PBE+D3(BJ) predicts that a free-standing 2D crystal of BiSb₃Se₂Te₄ (Cm, #8) (1 layer) has an ionisation energy of 4.99 eV.
HSE06@PBE gives the (110) surface of zinc blende Si₀.₅Ge₀.₅ (F4̄3m, #216) (15.9 Å film, hydrogen-capped) an ionisation energy of 4.83 eV.
r²SCAN predicts that the (10-11) surface of CaZn2Sb2 (P-3m1) (10.4 Å film) has an ionisation energy of 4.24 eV.
revPBE gives a free-standing 2D crystal of BN (Fmm2, #42) (1 layer) an ionisation energy of 5.71 eV.
revPBE+D3(BJ) gives the (11-20) surface of Al4P2AsSb (R3m) (10.0 Å film) an ionisation energy of 4.89 eV.
DFT-LDA gives the (10-10) surface of Sc2AlN3 (P-3m1) (10.8 Å film) an ionisation energy of 4.07 eV.
PW91 gives the (100) surface of ordered PbS₀.₈Se₀.₂ (C2/m, #12) (6.2 Å film) an ionisation energy of 4.71 eV.
r²SCAN gives the (112̄0) surface of La₂ScAlO₆ (R3̄, #148) (5.6 Å film) an ionisation energy of 6.08 eV.
GGA-PBEsol predicts that the (101̄0) surface of AlInO₃ (P6₃/mmc, #194) (11.3 Å film) has an ionisation energy of 5.63 eV.
PBE0 predicts that the (112̄0) surface of ordered GaP₀.₆As₀.₄ (R3m, #160) (5.9 Å film) has an ionisation energy of 6.00 eV.
DFT-LDA predicts that the (11-20) surface of Cd2SSe (R-3m) (4.0 Å film) has an ionisation energy of 5.59 eV.
r²SCAN+rVV10 predicts that a free-standing 2D crystal of BiSbTe₃ (C2/m, #12) (2 layers) has an ionisation energy of 4.93 eV.